DFT results

harmonic transition-state theory on r2SCAN+rVV10//rev-vdW-DF2 predicts that c-[C(C(CH2)2)CHCHC(CH3)CHCH]* + O* → c-[C(C(CH2)2)CCHC(CH3)CHCH]* + OH* on Ru(10-15) (remark: the same calculation in rev-vdW-DF2 missed its lab check on barriers) has a log10 of the forward rate constant in site⁻¹ s⁻¹ at 200 °C and unit coverages of -6.4, a log10 of the forward rate constant in site⁻¹ s⁻¹ at 300 °C and unit coverages of -3.1, a log10 of the forward rate constant in site⁻¹ s⁻¹ at 400 °C and unit coverages of -0.8 and a log10 of the reverse rate constant in s⁻¹ at 300 °C, per site at unit coverages of -1.8.